We ran hybrid DFT (HSE06) on orthorhombic perovskite lanthanum gallate (with r2SCAN cell and atomic positions) and found that its computed least direct gap is 5.51 eV. In experiments on it, the band gap is 4.4 eV (orthorhombic perovskite).